DFT-PBEsol gives ScHfIn4 [F-43m] a lowest optical phonon at the zone centre (negative if imaginary) of -52.43 cm⁻¹, a reflectance at 589 nm of 65.06 %, an extinction coefficient at 589 nm of 4.515, a refractive index at 193 nm of 0.585 and an extinction coefficient at 193 nm of 2.400.
DFT-PBEsol predicts that V6Ru7 [R-3m] ([0001] axis strained uniaxially by -0.75%) has a volume of 13.1 Å³/atom.
DFT-HSE06 predicts that Y3CoAl3Si2 [P-62m] (under +3% shear between [0001] and [1-100]) has a computed band gap of 0.00 eV.
DFT-PBEsol predicts that CaRhCoP2 [I-4m2] (at 12 GPa) has a density of states within about 0.2 eV of the Fermi level of 0.620 states/eV per atom and a largest spin moment on one atom of 0.000 μB.
DFT-PBEsol predicts that Y2Ag [P-62m] has a volume of 26.3 Å³/atom.
DFT-HSE06 gives ordered FrNa0.5Li0.5Se [P-4m2] (ε = +3% along [100], all other strain components zero) an onset of strong absorption (10 per μm) of 3.814 eV, a reflectance at 589 nm of 13.04 %, a refractive index at 589 nm of 2.130, an extinction coefficient at 589 nm of 0.000, a refractive index at 193 nm of 1.623 and an extinction coefficient at 193 nm of 1.415.
TPSS gives Hf3Zr3RuSb2 [P-62m] (remark: doubtful: it includes the strain energy of another functional's geometry) an energy of formation of -0.60 eV/atom.
SevenNet-0+D3(BJ) (machine-learned potential) predicts that B2S2O9 [C2] has a volume of 10.9 Å³/atom.
DFT-PBEsol predicts that Sr2HfNiO6 [P4/mmm] ((110) biaxial strain, ε = -1.5%) has a largest spin moment on one atom of 0.032 μB, an energy relative to the unstrained cell of 5.837 meV/atom and a mean in-plane stress, positive in tension of -4.998 GPa.
PBEsol+DMFT predicts that Sr2Ni2CP2 [C2/m] has a largest lasting moment of a d shell in the paramagnet of 0.034 μB, a largest instantaneous moment of a d shell of 1.060 μB and a mass enhancement of the quasiparticles of 1.110.
DFT-r2SCAN predicts that CoNiFeCu [Pmm2] ((001) biaxial strain, ε = -1.5%) has a computed band gap of 0.00 eV.
PBEsol+DMFT predicts that V2Se3 [P-31c] has a largest lasting moment of a d shell in the paramagnet of 2.076 μB and a largest instantaneous moment of a d shell of 2.500 μB.